DFT results

Compound  Symmetry  System  Functional  Remark  Vacuum work function [eV]  lab value
TiVTe4  -  Sb substituting for Te (next to 1 Ti and 2 V) in a sheet, 1 in 24  PBEsol  -  4.8  -
B32 LiZn  -  (111) face, slab thickness = 17.8 Å  PBE+D3(BJ)  -  2.8  -
VPtSe2Te2  Cm  sheet, 1 layer  PBE+D3(BJ)  -  4.6  -
Ge1 Mn1 Nb1  P-62m, No. 189  (10-10) face, slab thickness = 11.0 Å  r2SCAN  doubtful  4.0  -
Al1 Mo1 W1  I4mm, No. 107  (100) face, slab thickness = 8.1 Å  optB88-vdW  -  3.9  -
Nb1 Ni3  Pmmn, No. 59  (100) face, slab thickness = 6.3 Å  r2SCAN+rVV10  -  4.8  -
epsilon-iron monosilicide  P213, No. 198  (001) face, slab thickness = 4.4 Å  rev-vdW-DF2  doubtful  4.9  -
4H-Ag  P63/mmc  (0001) surface, 7.3 Å film  PBEsol  doubtful: the k-mesh, or the interpolation on it, may be too coarse  4.5  Ag (Fm-3m): work function = 4.74 eV
tetragonal WSi2  I4/mmm  (001) surface, 11.8 Å film  PBE  -  4.5  WSi2 (I4/mmm): work function = 4.62 eV
hcp copper  -  (0001) face, slab thickness = 6.2 Å  r2SCAN  -  4.8  Cu (phase not stated): work function = 4.59 eV (one particular crystal face)
vanadium dioxide  -  (100) slab, around 9 Å in thickness  optB86b-vdW  -  5.9  -
N4 Ti3 Zr1  C2/m, No. 12  (010) face, slab thickness = 6.1 Å  PBEsol  -  3.2  -